Computed values

Crystal	Space group	Functional	Result
defect chalcopyrite ZnGa2S4	I-4	DFT-PBE	formation energy from the elements -0.74 eV per atom
SiCO4	P21	DFT-PBEsol	cell volume per atom 9.9 Å³/atom